golden rule with model ε(q) on k·p from HSE with spin-orbit coupling, exact exchange interpolated by composition gives +0.3%-strained GaSb a log10 of the direct electron-electron-hole Auger recombination coefficient of -30.42 cm⁶/s and a log₁₀ C_hhe (direct) of -28.57 cm⁶/s.
VASP (HSE06, coarse mesh) predicts that +2%-strained InAs has a log10 of the direct electron-electron-hole Auger recombination coefficient of -25.91 cm⁶/s, a log₁₀ C_hhe (direct) of -25.94 cm⁶/s and a valley offset ΔE from Γ to the lower of X and L of 1.20 eV.
VASP (mBJ) gives GaInAs2 at +1.4% strain a log10 of the direct electron-electron-hole Auger recombination coefficient of -28.75 cm⁶/s, a log₁₀ C_hhe (direct) of -28.09 cm⁶/s and a valley offset ΔE from Γ to the lower of X and L of 0.564 eV.
VASP (HSE06, coarse mesh) gives −2%-strained In2AsP a log10 of the direct electron-electron-hole Auger recombination coefficient of -30.33 cm⁶/s and a valley offset ΔE from Γ to the lower of X and L of 0.849 eV.